Computed values

compound	space group	system	method	result	observed
NiZr₄S₈	P3m1	u: 8.7, double counting: fixed, kelvin: 600	PBEsol+DMFT at 600 K with U = 8.7 eV and a fixed double counting	relative DMFT spectral weight of the magnetic ions at the poorer gap edge (taken as 0 for no gap or a gap set by a wide band) 0.0 %	-
SbP6Cl3	P31m	-	r²SCAN+rVV10	formation energy -0.34 eV/atom	-
NiIrB	Fdd2	-	PBE	net magnetic moment μ 0.00 μB/atom	-
NiMnTcO₄	Imma	-	r²SCAN+U	mass density 5.75 g/cm^3; energy relative to competing phases -16 meV per atom	-
zincblende HgSe	F-43m	-	r²SCAN	mass density 7.86 g/cm^3; energy relative to competing phases 5 meV per atom; cohesive energy of the solid 1.75 eV/atom; density of states at the Fermi energy 0.01 per eV per atom	density = 8.27 g/cm³ (zincblende), cohesive energy = 80 kcal/mol, or 1.73 eV per atom
LuGeF₅	P2₁	-	PBE	net magnetic moment μ 0.00 μB/atom	-
BaLa₂S₄	I-42d	-	HSE06	calculated direct band gap 3.06 eV	-
Sr2AsI	R-3m	-	HSEsol	formation energy -1.63 eV/atom	-